## rhombohedral TlSbF6 [No. 166], under +4.5% shear between [1-100] and [11-20]
r²SCAN results
mean NN distance: 2.016 Å